First-principles data

HfVSi (hafnium vanadium silicide) (space group P4/nmm) was studied in r2SCAN, where its density equals 9.00 g/cm³, its energy above competing phases equals -85 meV/atom, its cohesive energy equals 6.02 eV/atom and its states at Fermi level equals 0.39 per eV per atom.
Sc3Ga5O12 (scandium gallium oxide) (space group Ia-3d) was studied in r2SCAN, where its density equals 5.26 g/cm³, its energy above competing phases equals 51 meV/atom and its cohesive energy equals 5.72 eV/atom.